Simulation summary

Crystal; Symmetry; Case; Theory; Result
KTlIn2ICl3; Pm; -; HSE12; calculated E_gap 2.90 eV
n = 2 Ruddlesden–Popper Hf2Ba3S7; -; +1.2% shear strain between [110] and [001]; B3LYP; calculated direct band gap 2.225 eV